First-principles data

DFT-r2SCAN run on Ca2HfRh5Si2 (P4/mbm) finished: absolute value of the nuclear quadrupole coupling constant of hafnium = 105 MHz, highest nuclear quadrupole resonance frequency of hafnium = 22.4 MHz, Si-site V_zz = -0.93 ×10²¹ V/m², electric field gradient asymmetry η at the silicon nucleus = 0.28
DFT-r2SCAN run on Ga4Ag2Y3 (C2/m, #12) finished: wavelength of the reflectance dip = 410 nm, reflectance at the dip = 45 %
r²SCAN+rVV10 run on Gd2NBr3 (P-1, #2) finished: G = 14.5 GPa, Young's modulus E = 38.4 GPa, Poisson's ratio = 0.32, density ρ = 5.97 g/cm³, bulk modulus = 34.7 GPa, elastic anisotropy (universal index) = 3.7
r²SCAN+rVV10 run on C30H28S2 (P-1, #2) finished: mean Bader basin volume V_Bader of C = 10.6 Å³, mean Bader basin volume V_Bader of H = 6.6 Å³, mean Bader basin volume V_Bader of S = 24.7 Å³
r²SCAN+rVV10 run on PuNaCl5 (C2/c, #15) finished: magnetic moment at the Pu site = 3.87 μ_B
DFT-r2SCAN run on KCoZrS3 (P21/m) finished: K-site V_zz = -1.33 ×10²¹ V/m², electric field gradient asymmetry η at the potassium nucleus = 0.36, absolute value of the nuclear quadrupole coupling constant of potassium = 1.93 MHz, highest nuclear quadrupole resonance frequency of potassium = 0.987 MHz, Co-site V_zz = 2.05 ×10²¹ V/m², electric field gradient asymmetry η at the cobalt nucleus = 0.29
DFT-r2SCAN run on ZnNiGe (P4/nmm, #129) finished: absolute value of the nuclear quadrupole coupling constant of zinc = 11.5 MHz, highest nuclear quadrupole resonance frequency of zinc = 3.46 MHz, Ge-site V_zz = -6.93 ×10²¹ V/m², electric field gradient asymmetry η at the germanium nucleus = 0.00, absolute value of the nuclear quadrupole coupling constant of germanium = 32.8 MHz, highest nuclear quadrupole resonance frequency of germanium = 5.47 MHz
r²SCAN+rVV10 shifted to the HSE06 gap run on Bi3Se2S2Cl (C2/m) finished: calculated blueshift of the absorption onset from the bandgap = 0.60 eV, direct optical absorption onset E_onset at 10 μm⁻¹ = 1.75 eV, α at 589 nm (direct transitions only) = 14 per μm, limiting efficiency of a 0.5-micrometre-thick solar cell based on the direct absorption spectrum = 16.0 %
r²SCAN+rVV10 shifted to the HSE06 gap run on BeK2Se2 (Ibam, #72) finished: long-wavelength index of refraction = 2.01, high-frequency dielectric constant ε_∞ = 4.05, n(589 nm) = 2.09, optical anisotropy Δn in the long-wavelength limit = 0.068, birefringence at 589 nm = 0.076, Abbe value = 19
DFT-r2SCAN run on Ir2RhCo (I4/mmm, #139), 193Ir Mössbauer spectrum finished: isomeric shift of iridium referred to Ir metal = 0.53 mm/s
DFT-r2SCAN run on PtIrZrSc (F-43m, #216) finished: mean Bader basin volume V_Bader of Sc = 9.9 Å³, mean Bader basin volume V_Bader of Zr = 12.8 Å³, mean Bader basin volume V_Bader of Ir = 24.7 Å³, mean Bader basin volume V_Bader of Pt = 23.7 Å³
DFT-r2SCAN run on CaAs3F15 (P2_12_12_1, #19) finished: electron DOS effective mass = 4.3 mₑ, conduction band effective density of states N_c at room temperature = 2.2e+20 per cm³, energy difference between the first and second conduction bands = 0.00 eV, hole eff. mass = 45 mₑ, density of states effective mass of holes = 19 mₑ, N_v at room temperature = 2e+21 per cm³